α-cristobalite SiO2(101) with 4.9 single silanols per nm², reaction O-Sn(NMe2)2(OH)* + H2O → O-Sn(NMe2)(OH)2* + HNMe2 (co-reactant's ligand exchange; following O-H* + Sn(NMe2)4 → O-Sn(NMe2)3* + HNMe2 and then O-Sn(NMe2)3* + H2O → O-Sn(NMe2)2(OH)* + HNMe2; the grafted Sn is bonded to one O of the surface), 1.63 nm² cell by transition-state theory on RPBE//r2SCAN+rVV10 (remark: r2SCAN+rVV10 missed its lab check on barriers) -> log10 of the rate constant of crossing the barrier in s⁻¹ (from the adsorbed state, 300 °C) 6.8, log10 of the rate constant of crossing the barrier in s⁻¹ (from the adsorbed state, 400 °C) 7.6
Ge(111):H with one H per top Ge, etch step (*Ge)2GeI2 → the surface without it + GeI2(g) (GeI2 leaving; once the site has reacted with 1 HI), A = 1.25 nm² per surface cell by transition-state theory on rev-vdW-DF2//r2SCAN+rVV10 (remark: r2SCAN+rVV10 missed its lab check on barriers; the products lie above the transition state; the saddle may be that of another motion) -> log10 of the rate constant of crossing the barrier in s⁻¹ (25 °C) -1.1, log10 of the rate constant of crossing the barrier in s⁻¹ (250 °C) 5.4, log10 of the rate constant of crossing the barrier in s⁻¹ (600 °C) 8.9
Si(100)-(2×1):H (one H per dimer atom), reaction Si-H* + In(acac)3 → Si-In(acac)2* + Hacac (ligand exchange on a hydrogen-ended surface), lateral cell size 1.18 nm² by transition-state theory on r2SCAN+rVV10 (remark: not checked against measurements; crowded by its periodic images) -> log10 of the rate constant of crossing the barrier in s⁻¹ (from the adsorbed state, 100 °C) -8.7, log10 of the rate constant of crossing the barrier in s⁻¹ (from the adsorbed state, 200 °C) -4.2, log10 of the rate constant of crossing the barrier in s⁻¹ (from the adsorbed state, 300 °C) -1.2, log10 of the rate constant of crossing the barrier in s⁻¹ (from the adsorbed state, 400 °C) 1.0
β-Si3N4(0001) with respective NH2 and NH surface densities of 6.0 and 6.0 nm⁻², reaction N-InMe(NH2)* + NH3 → N-In(NH2)2* + CH4 (co-reactant's ligand exchange; following N-H* + InMe3 → N-InMe2* + CH4 and then N-InMe2* + NH3 → N-InMe(NH2)* + CH4; the grafted In is bonded to one N and two NH2 of the surface), lateral cell size 1.50 nm² by transition-state theory on HSE06-D3(BJ)//r2SCAN+rVV10 (remark: r2SCAN+rVV10 missed its lab check on barriers) -> log10 of the rate constant of crossing the barrier in s⁻¹ (from the adsorbed state, 300 °C) -0.9, log10 of the rate constant of crossing the barrier in s⁻¹ (from the adsorbed state, 400 °C) 1.1